First-principles data

| Compound | Space group | Functional | Calculated density [g cm⁻³] | Mean nearest-neighbour distance [Å] | Unit cell dimension a [Å] | Unit-cell parameter b [Å] | c-axis length [Å] | Conventional unit cell angle β [°] |
|---|---|---|---|---|---|---|---|---|
| monoclinic AlGaS₃ | C2/m | PBE | 3.306 | 2.317 | 15.51 | 3.643 | 7.035 | 102.9 |